Simulation summary

At the HSE06 hybrid DFT level, Ca2InGaS5 (Cmc21) shows an electronic dielectric constant of 5.56, a refractive index n of 2.36, a double refraction of 0.072, a sub-bandgap reflectance of 0.164 and an α_e of 28.0 Å³ per formula unit.

At the r2SCAN meta-GGA level, monoclinic V2O3(SeO4)2 (C2/c) shows an electronic dielectric constant of 4.10, an ionic contribution to the dielectric constant of 8.69, a refractive index n of 2.02, a double refraction of 0.297, a sub-bandgap reflectance of 0.115 and an α_e of 23.7 Å³ per formula unit.

At the r2SCAN+rVV10 and PBEsol+U level, triclinic MnN2S2 (P-1) shows an electronic dielectric constant of 9.39, an ionic contribution to the dielectric constant of 3.31, a refractive index n of 3.07, a double refraction of 1.784, a sub-bandgap reflectance of 0.258 and an α_e of 16.3 Å³ per formula unit.

At the r2SCAN+U+rVV10 and HSE06 level, monoclinic iron dibromide (FeBr2) (C2/m) shows an electronic dielectric constant of 3.93, an ionic contribution to the dielectric constant of 2.98, a refractive index n of 1.98, a double refraction of 0.225, a sub-bandgap reflectance of 0.108 and an α_e of 9.02 Å³ per formula unit.

According to HSE06 hybrid DFT, monoclinic Ba2RhF8 (C2/m) has an electronic dielectric constant of 2.34, a refractive index n of 1.53, a double refraction of 0.068, a sub-bandgap reflectance of 0.044 and an α_e of 14.5 Å³ per formula unit.

At the HSE06 hybrid DFT level, Ca2ZnO3 (Immm) shows an electronic dielectric constant of 3.74, a refractive index n of 1.93, a double refraction of 0.033, a sub-bandgap reflectance of 0.101 and an α_e of 8.45 Å³ per formula unit.

According to HSE06 hybrid DFT, alpha-lanthanum scandium borate has an electronic dielectric constant of 3.30, a refractive index n of 1.82, a double refraction of 0.083, a sub-bandgap reflectance of 0.084 and an α_e of 23.0 Å³ per formula unit. As measured, LaSc3(BO3)4 (phase not stated) has a refractive index of 1.828 (single crystal, at 1000 nm, along x).

At the HSE06 hybrid DFT level, monoclinic Ba2(H2PO3)2(C2O4) (C2/c) shows an electronic dielectric constant of 2.64, a refractive index n of 1.63, a double refraction of 0.095, a sub-bandgap reflectance of 0.057 and an α_e of 20.6 Å³ per formula unit.

At the r2SCAN and r2SCAN+rVV10 level, orthorhombic Ba3NbAs3O (Pnma) shows an electronic dielectric constant of 7.01, an ionic contribution to the dielectric constant of 6.72, a refractive index n of 2.65, a double refraction of 0.365, a sub-bandgap reflectance of 0.204 and an α_e of 40.3 Å³ per formula unit.

According to r2SCAN meta-GGA, tetragonal RbNa3Li12Si4O16 (I4/m) has an electronic dielectric constant of 2.55, an ionic contribution to the dielectric constant of 5.36, a refractive index n of 1.60, a double refraction of 0.008, a sub-bandgap reflectance of 0.053 and an α_e of 30.1 Å³ per formula unit.

According to HSE06 hybrid DFT, BaAl2S4 (Cccm) has an electronic dielectric constant of 4.06, a refractive index n of 2.02, a double refraction of 0.073, a sub-bandgap reflectance of 0.113 and an α_e of 21.4 Å³ per formula unit.

At the HSE06 hybrid DFT level, monoclinic Ca2Hf3S8 (C2/m) shows an electronic dielectric constant of 5.58, a refractive index n of 2.36, a double refraction of 0.267, a sub-bandgap reflectance of 0.164 and an α_e of 45.1 Å³ per formula unit.